Relaxed structures from a DFT study of these cases:
- an O vacancy with added 2 H near the interface of Hf0.5Zr0.5O2/SiO2 on Si(001)
- an O vacancy near the interface of Hf0.5Zr0.5O2/SiO2 on Si(001)

They can include metastable forms and reference structures, such as a clean host or a free molecule. Learned potentials proposed many of the starting structures, and made any amorphous part.

A periodic cell (H6Hf17O129Si122Zr16, charge +1, net moment 1 μB), relaxed in r2SCAN:
290
Lattice="10.8885 0 0 0 10.8885 0 1.0861 -0.355 38.0228" pbc="T T T"
O 2.865 2.751 0.127
O 8.335 8.122 0.199
Si 4.037 3.885 0.292
Si 9.465 9.292 0.29
Si 1.606 1.756 0.436
Si 2.016 7.075 0.409
Si 4.121 9.402 0.414
Si 7.213 6.99 0.525
Si 7.522 1.826 0.595
Si 9.202 3.604 0.613
Si 2.855 0.076 1.613
Si 0.262 8.186 1.561
Si 8.505 0.051 1.734
Si 5.691 2.824 1.663
Si 3.054 5.492 1.738
Si 8.339 5.412 1.811
Si 5.654 8.231 1.755
Si 0.126 2.801 1.865
Si 4.298 1.409 2.978
Si 9.814 6.825 3.01
Si 1.563 9.566 3.008
Si 1.589 4.189 3.085
Si 4.375 6.835 3.14
Si 7.06 9.604 3.061
Si 9.816 1.327 3.205
Si 6.956 4.136 3.171
Si 5.665 0.068 4.39
Si 8.385 2.742 4.448
Si 2.965 2.773 4.383
Si 2.951 8.227 4.393
Si 8.44 8.203 4.379
Si 0.299 -0.012 4.502
Si 0.252 5.529 4.452
Si 5.686 5.507 4.546
Si 1.65 1.41 5.798
Si 7.021 1.4 5.789
Si 4.293 4.118 5.807
Si 9.774 4.127 5.781
Si 1.612 6.885 5.788
Si 7.101 6.875 5.816
Si 9.78 9.535 5.801
Si 4.328 9.582 5.768
Si 8.413 0.04 7.116
Si 0.263 2.772 7.137
Si 5.685 2.774 7.143
Si 2.959 5.516 7.138
Si 5.712 8.239 7.143
Si 3.004 0.061 7.165
Si 8.443 5.491 7.17
Si 0.258 8.202 7.168
Si 4.368 1.424 8.529
Si 9.771 1.402 8.48
Si 7.053 4.123 8.502
Si 1.613 4.161 8.494
Si 9.803 6.848 8.539
Si 4.348 6.855 8.494
Si 1.63 9.57 8.503
Si 7.086 9.592 8.507
Si 11.121 0.024 9.829
Si 3.012 2.837 9.836
Si 5.761 0.078 9.87
Si 8.409 2.754 9.856
Si 5.711 5.498 9.859
Si 11.157 5.489 9.893
Si 3.015 8.228 9.864
Si 8.437 8.226 9.875
Si 1.619 1.434 11.071
Si 9.742 4.131 11.206
Si 1.649 6.866 11.223
Si 7.065 6.863 11.215
Si 4.431 9.587 11.197
Si 7.096 1.408 11.295
Si 4.379 4.161 11.266
Si 9.783 9.579 11.267
Si 3.045 0.152 12.382
Si 11.119 2.703 12.443
Si 5.751 2.803 12.649
Si 8.404 5.516 12.587
Si 3.035 5.568 12.608
Si 5.781 8.237 12.622
Si 11.182 8.217 12.591
Si 8.418 0.008 12.692
Si 1.598 4.087 13.709
Si 1.761 9.663 13.722
Si 4.364 1.382 13.907
Si 9.847 1.371 13.95
Si 7.072 4.188 14.047
Si 9.811 6.848 13.956
Si 4.354 6.975 14.025
Si 7.124 9.523 14.155
Si 0.652 0.231 15.142
Si 2.704 2.568 15.052
Si 11.001 5.196 15.089
Si 3.452 8.878 15.137
Si 8.765 3.012 15.206
Si 5.234 10.49 15.188
Si 5.912 5.841 15.343
Si 8.336 7.875 15.502
O 1.652 1.44 15.608
O 9.906 4.101 15.713
O 7.13 6.823 15.833
H 0.902 5.814 16.177
O 3.128 3.399 16.393
O 8.144 2.276 16.539
O 11.321 10.262 16.536
H 5.456 0.007 16.608
O 5.109 5.513 16.735
O 2.782 8.85 16.658
O 9.043 8.098 17.001
Si 1.467 9.378 17.436
Si 2.655 3.414 17.933
O 0.668 8.054 17.904
Si 7.862 2.819 18.032
O 6.619 3.841 17.971
O 10.081 5.86 18.011
O 1.143 4.023 18.111
Si 10.067 7.474 18.094
Si 5.34 4.809 18.159
O 2.605 1.898 18.468
O 9.297 3.412 18.555
O 3.904 4.192 18.663
Si 10.557 4.452 18.667
O 1.934 10.236 18.732
O 7.289 1.663 18.988
O 5.841 5.833 19.325
Si 2.02 0.787 19.458
O 9.72 7.858 19.672
O 6.518 10.151 19.835
O 11.409 1.23 19.933
Si 7.383 0.604 20.188
O 8.982 0.285 20.286
O 10.744 4.676 20.262
O 2.965 0.741 20.758
Si 6.39 5.613 20.826
Si 10.23 0.994 20.983
O 7.809 4.875 21.045
O 3.848 8.296 21.039
Si 10.377 7.511 21.109
Hf 5.681 9.102 21.23
O 1.112 7.947 21.303
O 2.839 5.895 21.444
O 6.549 7.155 21.412
O 6.87 1.135 21.623
O 5.245 4.778 21.642
Si 2.662 7.475 21.748
Zr 9.64 4.497 21.848
O 9.901 2.375 21.853
O 2.972 3.34 22.244
Si 3.738 4.758 22.179
O 10.652 0.062 22.268
O 9.762 8.312 22.378
Hf 3.132 1.166 22.638
O 4.775 10.436 22.564
O 7.076 9.38 22.72
H 8.981 6.133 22.974
O 11.2 4.903 23.144
O 2.253 10.247 23.185
Zr 7.368 7.439 23.384
O 2.637 7.803 23.355
Zr 11.432 9.216 23.362
Hf 6.519 0.536 23.513
O 1.409 1.946 23.462
O 4.86 1.86 23.681
Hf 10.32 1.428 23.824
O 3.614 5.083 23.812
O 8.302 1.637 23.988
O 6.762 5.348 24.014
O 5.364 7.609 24.027
Hf 1.796 3.896 24.144
Zr 3.992 9.302 24.163
O 9.113 4.194 24.393
Zr 10.118 6.02 24.781
O 11.299 7.792 24.797
O 10.655 10.581 24.807
Zr 7.359 3.45 25.013
O 8.522 7.523 24.994
O 5.888 10.039 25.019
Hf 5.108 5.86 25.101
O 3.447 0.24 25.192
H 10.126 3.483 25.176
O 10.961 2.905 25.307
O 1.134 5.394 25.514
O 6.504 1.521 25.593
Zr 4.433 2.054 25.745
O 2.61 2.976 25.82
O 5.418 3.917 25.769
O 3.352 8.633 25.995
Hf 1.878 7.164 26.209
O 3.597 6.034 26.519
O 6.548 6.292 26.567
O 8.512 9.736 26.621
O 9.648 6.02 26.723
Zr 6.66 10.616 26.818
Hf 10.398 10.414 26.918
O 1.387 0.72 27.018
O 7.805 3.655 26.957
Hf 8.175 7.585 27.021
O 1.087 9.048 27.049
Zr 2.89 10.348 27.044
O 9.863 1.443 27.147
Hf 0.895 2.652 27.307
O 4.632 0.75 27.422
O 6.41 8.769 27.712
Zr 6.478 4.896 28.073
O 10.322 3.887 28.234
O 1.672 6.717 28.177
O 9.82 7.902 28.246
O 7.198 1.093 28.277
O 2.258 3.652 28.382
Hf 8.781 2.473 28.473
O 4.869 3.623 28.48
Zr 3.309 5.407 28.565
O 7.977 6.11 28.751
Hf 9.928 5.822 28.899
O 5.105 6.368 28.987
O 2.705 9.591 29.023
O 10.503 10.323 28.989
Zr 11.593 8.495 29.155
Zr 5.54 1.823 29.311
O 11.718 1.863 29.449
O 7.243 3.441 29.525
Hf 5.684 8.306 29.549
O 5.337 10.447 29.801
O 3.646 1.458 29.965
Hf 2.288 2.923 30.333
O 10.998 6.901 30.287
O 9.179 1.851 30.366
O 2.791 5.042 30.439
O 7.309 8.171 30.51
Zr 10.796 0.486 30.729
Hf 3.527 10.331 30.658
O 9.519 4.637 30.825
O 4.337 8.453 31.044
O 11.691 9.356 31.044
O 5.776 2.481 31.34
Zr 7.862 3.234 31.544
O 1.901 0.856 31.711
O 0.99 3.64 31.786
Si 10.524 4.478 32.077
Si 7.647 8.392 32.077
O 3.453 3.353 32.164
O 7.011 4.949 32.179
O 9.108 7.834 32.343
Hf 11.099 7.837 32.307
O 9.809 0.125 32.441
O 2.339 7.19 32.382
O 7.406 9.946 32.425
Si 4.778 2.573 32.631
Zr 2.465 5.16 32.612
O 7.712 1.692 32.759
O 11.167 5.784 32.76
O 3.126 9.824 32.812
O 6.434 7.594 32.904
O 4.208 1.089 32.993
Si 8.325 0.237 33.074
Si 2.686 0.468 33.115
O 4.671 5.937 33.086
Hf 3.997 7.943 33.106
O 9.682 3.578 33.169
Si 6.322 5.937 33.231
O 5.398 3.303 33.945
O 11.153 8.723 34.062
O 1.87 0.783 34.431
O 2.374 5.211 34.559
O 7.146 5.826 34.629
O 8.17 0.055 34.687
Si 9.926 3.434 34.842
O 3.34 7.627 34.945
O 11.457 2.885 35.159
O 9.21 7.476 35.35
O 8.729 2.504 35.356
O 3.436 2.564 35.409
O 9.592 4.915 35.378
Si 5.066 2.814 35.49
Si 10.702 8.152 35.499
Si 1.911 1.969 35.555
Si 8.447 6.065 35.596
Si 2.378 6.466 35.592
Si 7.75 1.246 35.7
O 6.139 1.579 35.652
O 11.756 6.978 35.863
O 5.413 3.851 36.696
O 10.785 9.259 36.706
O 1.848 1.29 37.019
O 2.837 5.907 37.038
O 7.847 6.007 37.098
O 8.128 0.8 37.189
H 5.852 9.607 37.217
H 10.765 3.672 37.302
O 4.128 7.904 37.959

A periodic cell (H6Hf17O129Si122Zr16), relaxed in r2SCAN:
290
Lattice="10.8885 0 0 0 10.8885 0 1.0861 -0.355 38.0228" pbc="T T T"
O 2.86 2.739 0.142
O 8.326 8.118 0.202
Si 4.036 3.869 0.286
Si 9.465 9.278 0.268
Si 1.599 1.74 0.421
Si 2.014 7.059 0.388
Si 4.115 9.396 0.412
Si 7.209 6.976 0.503
Si 7.518 1.808 0.576
Si 9.194 3.586 0.601
Si 0.253 8.163 1.543
Si 2.841 0.061 1.608
Si 8.496 0.031 1.718
Si 5.684 2.799 1.651
Si 3.041 5.474 1.726
Si 5.644 8.207 1.742
Si 8.325 5.392 1.796
Si 0.113 2.776 1.855
Si 4.285 1.389 2.97
Si 9.8 6.804 2.993
Si 1.546 9.542 2.995
Si 7.047 9.583 3.045
Si 1.574 4.168 3.071
Si 4.359 6.815 3.128
Si 9.799 1.305 3.194
Si 6.942 4.114 3.157
Si 5.645 0.039 4.378
Si 2.945 2.748 4.371
Si 8.364 2.716 4.437
Si 0.23 5.502 4.437
Si 2.929 8.201 4.382
Si 8.421 8.176 4.363
Si 0.276 -0.04 4.49
Si 5.664 5.479 4.532
Si 1.626 1.383 5.784
Si 6.998 1.372 5.777
Si 4.269 4.091 5.796
Si 9.75 4.102 5.769
Si 7.078 6.848 5.8
Si 1.587 6.857 5.776
Si 9.754 9.506 5.788
Si 4.304 9.554 5.756
Si 8.382 0.005 7.104
Si 0.234 2.74 7.124
Si 5.655 2.74 7.133
Si 2.929 5.483 7.127
Si 5.683 8.204 7.129
Si 2.973 0.029 7.153
Si 8.413 5.461 7.157
Si 0.226 8.17 7.157
Si 4.335 1.39 8.52
Si 9.739 1.368 8.464
Si 1.582 4.126 8.484
Si 7.021 4.091 8.49
Si 4.316 6.82 8.48
Si 9.768 6.816 8.53
Si 1.593 9.539 8.491
Si 7.05 9.557 8.496
Si 11.083 -0.008 9.819
Si 8.373 2.713 9.839
Si 2.974 2.797 9.83
Si 5.668 5.456 9.848
Si 2.976 8.191 9.846
Si 5.719 0.036 9.861
Si 11.119 5.451 9.88
Si 8.393 8.187 9.867
Si 1.582 1.395 11.07
Si 9.709 4.082 11.188
Si 1.613 6.829 11.206
Si 7.016 6.821 11.204
Si 4.379 9.547 11.188
Si 7.054 1.371 11.278
Si 4.338 4.117 11.263
Si 9.736 9.546 11.253
Si 2.997 0.106 12.39
Si 11.085 2.665 12.444
Si 5.703 2.745 12.646
Si 2.988 5.525 12.599
Si 8.355 5.455 12.556
Si 5.712 8.186 12.61
Si 11.141 8.183 12.563
Si 8.367 -0.025 12.679
Si 1.56 4.052 13.72
Si 1.701 9.622 13.728
Si 4.311 1.333 13.923
Si 9.803 1.334 13.94
Si 9.762 6.801 13.891
Si 7.027 4.132 14.031
Si 4.29 6.923 14.031
Si 7.042 9.49 14.119
Si 2.664 2.538 15.08
Si 10.949 5.179 15.072
Si 0.598 0.201 15.152
Si 8.726 2.971 15.203
Si 3.351 8.803 15.169
Si 5.153 10.422 15.208
Si 5.865 5.777 15.328
Si 8.272 7.837 15.393
O 1.602 1.409 15.604
O 9.854 4.082 15.679
O 7.083 6.78 15.751
H 0.841 5.816 16.157
O 3.089 3.336 16.433
O 8.134 2.219 16.531
H 5.416 -0.055 16.617
O 11.263 10.262 16.554
O 5.131 5.449 16.748
O 2.612 8.71 16.655
O 9.002 8.079 16.849
Si 1.373 9.366 17.485
Si 7.865 2.751 18.04
Si 2.633 3.384 17.986
O 6.535 3.666 17.967
O 10.078 5.878 18
O 1.114 3.982 18.127
Si 9.885 7.489 18.074
O 11.352 8.171 18.07
Si 5.337 4.728 18.175
O 9.272 3.438 18.494
O 2.698 1.892 18.587
O 3.865 4.218 18.669
Si 10.531 4.465 18.68
O 1.999 10.236 18.699
O 7.429 1.565 19.02
O 5.908 5.706 19.34
Si 2.091 0.74 19.528
O 9.174 7.843 19.517
O 0.582 1.213 19.911
O 6.637 10.112 19.958
O 9.132 0.185 20.336
Si 7.54 0.538 20.253
O 10.689 4.649 20.272
H 11.299 7.037 20.47
Si 6.422 5.379 20.848
O 2.939 0.565 20.881
Si 9.986 7.484 20.895
Si 10.363 0.935 21.025
O 7.825 4.61 21.044
Hf 5.945 8.98 21.398
O 5.312 4.393 21.532
H 9.208 6.359 21.548
O 6.552 6.893 21.492
O 7.133 1.149 21.689
O 3.158 5.822 21.748
O 10.02 2.315 21.868
Zr 9.647 4.321 21.886
O 4.174 8.254 22.099
O 2.932 3.16 22.181
Si 3.884 4.45 22.245
O 1.546 7.843 22.208
O 9.901 8.475 22.151
O 10.869 0.11 22.321
Si 2.973 7.24 22.493
O 5.029 10.559 22.636
O 7.283 9.057 22.727
Hf 3.216 1.012 22.779
O 11.28 4.815 23.138
Zr 11.441 9.216 23.292
O 2.453 10.025 23.41
Zr 7.467 7.095 23.483
Hf 6.558 0.827 23.576
O 1.526 1.819 23.639
O 4.928 2.026 23.674
O 8.865 5.046 23.827
O 3.813 4.644 23.901
O 6.496 5.241 23.876
Hf 10.415 1.534 23.951
O 8.414 2.131 23.98
Hf 1.829 3.81 24.166
O 3.25 7.215 24.156
Zr 4.327 9.279 24.226
O 5.764 7.674 24.371
O 11.441 7.793 24.808
O 10.583 10.654 24.83
Zr 10.404 5.986 24.865
O 8.758 7.531 24.942
Zr 7.497 3.716 25.022
O 6.135 10.195 24.961
Hf 4.997 5.924 25.077
O 3.663 0.364 25.16
O 10.96 3.077 25.261
O 1.378 5.433 25.532
O 6.625 1.688 25.574
Zr 4.549 2.219 25.783
O 2.678 2.996 25.903
O 5.585 4.042 25.943
Hf 2.118 7.306 26.124
O 3.633 8.79 26.143
O 6.712 6.272 26.442
O 3.738 6.048 26.624
O 8.595 9.774 26.631
O 9.749 5.966 26.723
Zr 6.782 -0.224 26.828
O 7.985 3.753 26.947
Hf 8.273 7.604 26.934
Hf 10.493 10.464 26.895
O 1.425 0.807 26.954
O 1.218 9.134 26.98
Zr 2.991 10.499 27.018
O 9.92 1.499 27.122
Hf 0.904 2.75 27.18
O 4.731 0.872 27.42
O 6.499 8.797 27.657
Zr 6.499 4.927 27.977
O 1.848 6.854 28.154
O 9.928 7.91 28.164
O 7.277 1.14 28.267
O 10.387 3.924 28.286
O 2.24 3.728 28.391
Hf 8.861 2.522 28.466
O 4.892 3.64 28.473
Zr 3.338 5.452 28.592
O 8.01 6.166 28.684
Hf 9.943 5.851 28.884
O 5.189 6.388 28.966
O 2.736 9.709 28.997
O 10.561 10.336 28.971
Zr 11.685 8.516 29.096
Zr 5.593 1.878 29.279
O 0.868 1.863 29.466
O 7.277 3.472 29.487
Hf 5.752 8.321 29.489
O 5.394 10.461 29.744
O 3.706 1.492 29.963
O 11.057 6.924 30.249
Hf 2.317 2.934 30.298
O 9.216 1.88 30.369
O 2.863 5.064 30.476
O 7.362 8.199 30.48
Hf 3.599 10.359 30.626
Zr 10.851 0.491 30.702
O 9.531 4.669 30.831
O 4.392 8.463 30.997
O 11.749 9.361 31.014
O 5.813 2.515 31.335
Zr 7.893 3.242 31.507
O 1.958 0.855 31.703
O 1.018 3.662 31.76
Si 7.689 8.41 32.047
Si 10.552 4.494 32.062
O 3.466 3.344 32.179
O 7.059 4.96 32.168
O 9.149 7.852 32.321
Hf 11.14 7.851 32.255
O 9.853 0.135 32.428
O 2.373 7.199 32.36
O 7.442 9.962 32.407
Si 4.81 2.589 32.619
Zr 2.487 5.16 32.584
O 11.197 5.8 32.746
O 7.75 1.71 32.754
O 3.195 9.829 32.801
O 6.479 7.607 32.876
Si 8.368 0.253 33.045
O 4.264 1.098 32.999
Si 2.743 0.469 33.097
O 4.715 5.944 33.066
Hf 4.038 7.945 33.055
O 9.726 3.586 33.165
Si 6.363 5.952 33.203
O 5.424 3.318 33.943
O 11.191 8.721 34.037
O 1.918 0.777 34.415
O 2.413 5.208 34.546
O 7.18 5.839 34.611
O 8.208 0.061 34.664
Si 9.96 3.435 34.824
O 3.393 7.629 34.919
O 11.488 2.88 35.158
O 9.25 7.471 35.344
O 8.768 2.508 35.359
O 3.466 2.558 35.422
O 9.626 4.912 35.38
Si 1.941 1.961 35.535
Si 5.093 2.814 35.474
Si 10.744 8.149 35.467
O 6.172 1.585 35.642
Si 8.479 6.063 35.572
Si 2.427 6.472 35.557
Si 7.782 1.248 35.672
O 11.808 6.993 35.855
O 5.426 3.837 36.702
O 10.798 9.248 36.694
O 1.859 1.278 37.003
O 2.87 5.901 37.014
O 7.863 6.001 37.074
O 8.143 0.788 37.168
H 5.847 9.608 37.221
H 10.77 3.654 37.297
O 4.119 7.902 37.964

A periodic cell (H6Hf17O129Si122Zr16, charge +1, net moment 1 μB), relaxed in r2SCAN:
290
Lattice="10.8885 0 0 0 10.8885 0 1.0861 -0.355 38.0228" pbc="T T T"
O 2.872 2.765 0.115
O 8.336 8.139 0.175
Si 4.049 3.892 0.276
Si 9.472 9.303 0.264
Si 1.614 1.765 0.407
Si 2.024 7.089 0.398
Si 4.125 9.421 0.42
Si 7.221 6.996 0.483
Si 7.528 1.831 0.574
Si 9.202 3.606 0.599
Si 0.256 8.187 1.547
Si 2.847 0.087 1.612
Si 5.689 2.817 1.648
Si 8.498 0.05 1.719
Si 3.05 5.493 1.726
Si 5.655 8.221 1.737
Si 0.124 2.794 1.847
Si 8.33 5.415 1.789
Si 4.29 1.413 2.977
Si 9.801 6.826 2.998
Si 1.55 9.567 3.001
Si 7.051 9.599 3.049
Si 1.58 4.186 3.073
Si 4.367 6.833 3.131
Si 9.806 1.325 3.193
Si 6.947 4.136 3.155
Si 5.647 0.057 4.384
Si 8.369 2.737 4.439
Si 2.948 2.77 4.383
Si 0.233 5.521 4.442
Si 2.933 8.22 4.386
Si 8.422 8.195 4.373
Si 0.277 -0.02 4.498
Si 5.669 5.496 4.538
Si 1.627 1.402 5.796
Si 7.001 1.393 5.784
Si 4.274 4.111 5.809
Si 9.752 4.122 5.778
Si 1.588 6.877 5.785
Si 7.079 6.866 5.812
Si 9.754 9.527 5.8
Si 4.303 9.573 5.767
Si 8.38 0.026 7.118
Si 0.232 2.758 7.138
Si 5.657 2.755 7.148
Si 2.93 5.503 7.14
Si 5.679 8.221 7.143
Si 2.97 0.046 7.169
Si 8.414 5.478 7.172
Si 0.226 8.19 7.171
Si 4.332 1.405 8.539
Si 9.736 1.388 8.484
Si 1.584 4.142 8.499
Si 7.02 4.109 8.508
Si 4.31 6.842 8.502
Si 9.768 6.834 8.548
Si 1.588 9.56 8.513
Si 7.044 9.578 8.511
Si 11.079 0.017 9.847
Si 5.709 0.046 9.888
Si 8.368 2.729 9.864
Si 2.971 2.811 9.854
Si 5.66 5.47 9.867
Si 11.125 5.466 9.897
Si 2.967 8.212 9.874
Si 8.388 8.21 9.881
Si 1.581 1.415 11.109
Si 9.718 4.095 11.207
Si 1.611 6.841 11.237
Si 7.005 6.844 11.215
Si 4.362 9.566 11.229
Si 7.04 1.388 11.303
Si 4.332 4.131 11.291
Si 9.725 9.57 11.274
Si 2.986 0.129 12.448
Si 11.088 2.688 12.489
Si 8.36 5.481 12.548
Si 2.988 5.536 12.638
Si 5.692 8.187 12.64
Si 11.126 8.198 12.581
Si 8.348 -0.006 12.706
Si 5.688 2.754 12.682
Si 1.554 4.087 13.782
Si 1.687 9.617 13.764
Si 9.732 6.83 13.907
Si 9.793 1.345 13.972
Si 4.29 1.368 13.999
Si 7.048 4.158 14.017
Si 4.298 6.911 14.092
Si 7.002 9.508 14.136
Si 10.933 5.238 15.108
Si 0.574 0.187 15.185
Si 2.619 2.56 15.165
Si 8.742 3.025 15.204
Si 3.32 8.778 15.215
Si 5.115 10.422 15.255
Si 5.902 5.752 15.37
Si 8.232 7.871 15.4
O 1.567 1.402 15.622
O 9.852 4.132 15.728
O 7.074 6.796 15.851
H 0.787 5.891 16.212
O 8.13 2.307 16.547
O 2.933 3.29 16.592
O 11.274 10.286 16.62
H 5.404 -0.079 16.668
O 2.545 8.629 16.689
O 5.213 5.24 16.77
O 9.012 8.227 16.812
Si 1.387 9.39 17.544
Si 7.855 2.733 18.067
Si 2.445 3.431 18.125
O 9.928 6.075 18.091
Si 9.803 7.686 18.117
O 6.35 3.33 18.177
O 0.972 4.158 18.234
Si 5.275 4.546 18.216
O 11.288 8.314 18.253
O 9.106 3.646 18.574
O 3.766 4.201 18.748
O 2.163 10.269 18.672
Si 10.388 4.666 18.759
O 2.311 2.008 18.865
O 7.749 1.383 18.956
O 5.965 5.526 19.329
O 8.935 8.16 19.44
Si 2.015 0.648 19.676
O 6.405 10.091 19.884
O 11.33 0.621 20.128
Si 7.349 0.477 20.193
O 10.543 4.914 20.35
O 8.903 10.645 20.544
Si 9.015 8.942 20.837
Si 6.278 5.314 20.893
O 2.917 0.557 21.003
Si 10.16 0.804 21.181
O 9.659 2.315 21.255
Hf 5.747 8.806 21.258
O 7.813 5.09 21.425
O 5.29 4.165 21.517
O 7.054 1.194 21.578
O 6.022 6.771 21.552
O 10.359 8.843 21.619
O 3.235 5.702 21.83
O 7.761 8.564 21.826
Zr 9.678 4.173 21.914
O 3.921 8.276 21.951
H 10.585 6.672 22.174
O 2.822 3.107 22.277
Si 3.895 4.305 22.327
H 9.834 6.565 22.311
O 1.385 7.511 22.374
Si 2.903 7.126 22.501
O 5.395 10.222 22.582
O 10.41 0.282 22.677
Hf 3.061 1.063 22.945
O 11.225 4.533 23.173
Zr 7.503 6.632 23.255
Zr 11.44 9.214 23.296
O 2.404 9.932 23.328
Hf 6.611 0.827 23.517
O 4.976 1.898 23.451
O 1.328 1.741 23.764
O 8.518 2.081 23.931
O 8.84 4.93 23.869
O 6.434 5.044 23.871
O 3.886 4.481 23.997
O 3.33 7.176 24.143
O 5.868 7.611 24.081
Zr 4.355 9.198 24.153
Hf 1.838 3.694 24.304
Hf 10.36 1.424 24.555
O 8.702 7.408 24.708
Zr 10.447 5.931 24.808
O 11.414 7.777 24.815
O 6.145 10.178 24.893
O 3.633 0.335 24.982
O 10.709 10.391 24.969
Zr 7.498 3.635 25.052
Hf 5.03 5.943 25.079
O 6.61 1.713 25.443
O 1.446 5.466 25.436
O 10.979 3.165 25.486
Zr 4.478 2.28 25.553
O 5.603 4.05 26.032
O 2.641 2.977 26.089
Hf 2.143 7.307 26.11
O 3.688 8.797 26.076
O 6.703 6.287 26.358
O 8.486 9.728 26.456
O 3.775 6.068 26.618
O 9.793 6.004 26.663
Hf 8.272 7.605 26.759
Zr 6.667 10.624 26.793
O 1.342 0.747 26.919
O 9.781 1.335 26.853
O 8.031 3.757 26.926
Zr 2.972 10.53 26.936
O 1.304 9.094 26.979
Hf 10.402 10.193 26.969
O 4.707 0.877 27.295
Hf 0.982 2.705 27.348
O 6.482 8.768 27.601
O 9.975 8.13 27.919
Zr 6.51 4.928 27.952
O 1.86 6.841 28.14
O 7.246 1.113 28.187
O 10.353 3.872 28.269
Hf 8.855 2.414 28.361
O 2.234 3.823 28.47
O 4.892 3.73 28.565
Zr 3.401 5.496 28.627
O 8.059 6.227 28.573
Hf 9.957 5.821 28.798
O 5.264 6.414 28.941
O 2.768 9.74 28.938
O 10.606 10.379 29.004
Zr 0.862 8.526 29.078
Zr 5.581 1.896 29.214
O 0.944 1.88 29.42
O 7.335 3.449 29.395
Hf 5.807 8.346 29.472
O 5.416 10.478 29.673
O 3.728 1.505 29.922
O 10.973 6.983 30.145
O 9.262 1.863 30.276
Hf 2.378 2.977 30.329
O 7.428 8.239 30.445
O 2.922 5.127 30.505
Hf 3.623 10.365 30.583
Zr 10.905 0.521 30.712
O 9.57 4.682 30.776
O 4.418 8.478 30.951
O 0.948 9.37 30.993
O 5.845 2.536 31.277
Zr 7.931 3.259 31.438
O 2.003 0.89 31.68
O 1.048 3.678 31.742
Si 10.58 4.521 32.022
Si 7.727 8.43 32.022
O 7.078 4.963 32.113
O 3.514 3.369 32.166
O 9.186 7.877 32.307
Hf 11.173 7.89 32.256
O 9.881 0.141 32.397
O 2.405 7.23 32.353
O 7.467 9.978 32.388
Si 4.869 2.612 32.59
Zr 2.53 5.191 32.602
O 7.798 1.73 32.678
O 11.234 5.836 32.678
O 6.51 7.612 32.822
O 3.242 9.855 32.763
Si 8.392 0.274 33.019
O 4.321 1.12 32.958
O 4.745 5.962 33.047
Hf 4.076 7.97 33.045
Si 2.801 0.497 33.073
O 9.752 3.623 33.125
Si 6.398 5.958 33.165
O 5.473 3.341 33.916
O 11.21 8.759 34.018
O 1.967 0.801 34.385
O 2.432 5.249 34.548
O 8.233 0.102 34.633
O 7.226 5.853 34.562
Si 9.992 3.464 34.793
O 3.432 7.657 34.898
O 11.519 2.9 35.111
O 8.79 2.542 35.313
O 9.668 4.944 35.343
O 9.276 7.499 35.312
O 3.497 2.59 35.379
Si 1.974 1.986 35.51
Si 5.125 2.844 35.455
Si 8.512 6.087 35.547
Si 10.76 8.189 35.459
O 6.201 1.612 35.615
Si 2.455 6.515 35.562
Si 7.811 1.284 35.656
O 11.838 7.043 35.83
O 5.448 3.861 36.687
O 10.807 9.282 36.684
O 1.886 1.308 36.975
O 2.886 5.94 37.012
O 7.889 6.023 37.043
O 8.178 0.827 37.145
H 5.859 9.635 37.228
H 10.764 3.66 37.282
O 4.124 7.934 37.965
